* KAgHfF$_6$ (space group P312): HSE06 calculated direct gap E$_g$^dir 5.38 eV, calculated band-gap energy (incl. SOC) 5.25 eV, calculated SOC-corrected minimum direct gap 5.28 eV
* Sr$_2$MnS$_3$ (space group Pnma): HSE06 calculated direct gap E$_g$^dir 3.04 eV
* kovdorskite (Mg$_2$(PO$_4$)(OH)·3H$_2$O): HSE06 calculated direct gap E$_g$^dir 7.04 eV, calculated band-gap energy (incl. SOC) 7.04 eV
* HgPuO2(TeO3)2 (space group C2/m): HSE06 calculated direct gap E$_g$^dir 3.14 eV
* C$_{12}$H$_8$CuN$_5$S$_2$ (space group P-1): HSE06 calculated direct gap E$_g$^dir 3.25 eV, calculated band-gap energy (incl. SOC) 3.24 eV
* SeS (space group C2): HSE06 calculated direct gap E$_g$^dir 2.47 eV, calculated band-gap energy (incl. SOC) 2.18 eV
* Ce$_3$UN$_6$ (space group R-3): HSE06 calculated direct gap E$_g$^dir 2.51 eV, calculated band-gap energy (incl. SOC) 2.39 eV, calculated SOC-corrected minimum direct gap 2.39 eV
* Hg$_3$CrO$_2$F$_6$ (space group R-3m): HSE06 calculated direct gap E$_g$^dir 1.14 eV, calculated band-gap energy (incl. SOC) 1.14 eV